Simulation summary

| Formula | Case | Theory | Remark | Result |
|---|---|---|---|---|
| amorphous InGaZnO4 | Zn atom (neighbours O at 1.85, 1.93, 2.00 and 2.11 Å; nearest metal Ga at 2.74 Å; 2.32 Å from the defect) at interstitial H (charge +1; as a hydroxyl; nearest metals Zn at 2.3 Å, In at 2.5 Å, In at 2.6 Å, Ga at 2.8 Å and Zn at 3.0 Å) | HSE06 on r2SCAN geometries | such values missed their lab check; a learned potential made the glass; the sign means little, as η is near 1 | quadrupole coupling C_Q of ⁶⁷Zn -32.5 MHz; field-gradient asymmetry η 0.99 |
| atomic F adsorbed on α-cristobalite SiO2(101) with 2.4 OSiMe3 and 2.4 OH per nm² | 0.61/nm² coverage | r2SCAN+rVV10 | distant slab atoms move, so it may depend on the cell's size; one of several forms of this termination; at best metastable, as a reacted form is lower in r2SCAN+rVV10 | net Bader charge on the adsorbate -0.86 e; vacuum level shift on adsorption -0.33 eV; magnitude of the adsorbate's Hirshfeld spin moment 0.03 μB |
| bare (0001) face of ruthenium | reaction Ta(NMe2)5 → Ta(NMe2)4* + NMe2* (Ta(NMe2)5 = pentakis(dimethylamido)tantalum) at a full inhibitor layer of aniline (bound by aniline → C6H6N* + ½ H2; 1.9 per nm²), less one molecule per cell,, lateral cell area 1.57 nm², under 10 Pa of gas | transition-state theory on optB88-vdW//r2SCAN+rVV10 | not checked against measurements; an unconfirmed saddle; with estimated vibrations | log10 of the rate constant of the reaction from the adsorbed state in s⁻¹ (250 °C) -0.4 |
| chlorinated monoclinic HfO2(-111), with 9.2 Cl per nm² | reaction Hf* + 4 Cl* + 2 CH3SH(g) → Hf vacancy + HfCl2(SCH3)2(g) + 2 HCl(g) at a top Hf atom (originally bonded to 4 O and 3 Cl), 1.31 nm² cell | RPBE//r2SCAN+rVV10 | r2SCAN+rVV10 missed its lab check on which materials etch; includes the strain of a crowded layer; may include a rearrangement of the surface | overall reaction energy per atom removed -0.95 eV |